compound & space group & theory & result \\
\hline
CsI2Br & Pnma & r2SCAN+rVV10 & Br quadrupolar coupling magnitude 242 MHz; highest ν_NQR(Br) 121 MHz \\
G-La2Si2O7 & P21/c & DFT-r2SCAN & C11 131 GPa; C12 51.1 GPa; C13 50.7 GPa; C22 154 GPa; C23 76.4 GPa; C33 167 GPa \\